Task: estimate the HSE06 result for ZrCuGa [P-6m2].
Answer: elastic constant C33 204.0 GPa, elastic constant C44 101.0 GPa, Poisson's ratio (Hill average) 0.225, longitudinal speed of sound in a polycrystal 5.676 km/s, transverse speed of sound in a polycrystal 3.383 km/s and elastic Debye temperature 436.6 K

Task: estimate the HSE06 result for orthorhombic CrB (under +3.6% shear between [100] and [010]).
Answer: density of states within about 0.2 eV of the Fermi level 0.412 states/eV per atom, mean Fermi velocity 4.957 10⁵ m/s, energy relative to the unstrained cell 8.156 meV/atom and shear stress 9.069 GPa